Simulation summary

GaN: GaN with 1 C, 1 Si and 2 H added, and 1 Ga removed, in charge state +2, structure 1f483f was studied in r2SCAN, where its ΔE vs. initial structure equals -0.44 eV.
Within PBE bands corrected to HSE06 with PBE electron-phonon scattering, in energy-diffusion and device equations, 10 um 3C-GaN with 8E15/cm3 doping is found to have a reverse bias at breakdown of 960 V.
Cu₃Ga [P6₃/mmc, hexagonal] was studied in r2SCAN, where its atomic volume equals 12.1 Å³/atom.
Within r2SCAN+rVV10, Ba₂Bi₂Zn [Ibam, orthorhombic] is found to have a lowest antisite pair formation energy of 3.43 eV.